DFT results

formula	symmetry	functional	remark	result
Ni3Ti4	P6/mmm, no. 191	DFT-PBEsol	without LO-TO splitting	highest optical phonon frequency at Γ 371 cm-1
GeSi4	Imma, no. 74	DFT-PBEsol	-	bulk modulus K 89 GPa
VTaCN	Imm2, no. 44	DFT-HSE06	doubtful: it includes the strain energy of another functional's geometry	formation energy from the elements -0.7 eV atom⁻¹
NiRuHfSc	F-43m, no. 216	MACE-MPA-0 (machine-learned potential)	-	longitudinal wave velocity of the polycrystalline aggregate 4.851 km/s; isotropic aggregate VS 2.429 km/s; Debye temperature derived from elastic moduli 319.5 K